{"formula": "ordered Ta0.5Nb0.5C", "sg": "No. 166", "case": "+2.25% isotropic strain within the (0001) plane", "xc": "rSCAN", "density of states within about 0.2 eV of the Fermi level [states/eV per atom]": 0.325, "mean Fermi velocity [10⁵ m/s]": 7.781}
{"formula": "ordered InSe0.5S0.5", "case": "sheet", "xc": "PBEsol+SOC", "computed band gap [eV]": 1.8}